Simulation summary

Compound, Symmetry, System, Method, Remark, Change in rigid work of separation per Ge atom relative to the pure crystal [eV], σ_max of the rigid traction–separation curve (estimated at the r²SCAN peak position) [GPa], "Estimated change in peak cohesive stress (σ_max − σ_max,pure)/σ_max,pure at the r2SCAN peak-traction opening [%]"
cubic Ir, Fm-3m, "cleavage along a (111) plane doped with Ge at Ir sites, 3.91 Ge per nm² or 1 per 4 primitive cells of the plane, neutral cell, cut between atomic planes 2.22 Å apart", PBEsol on rescaled r²SCAN geometries, not checked against measurements, -1.00, 38.4, -14.0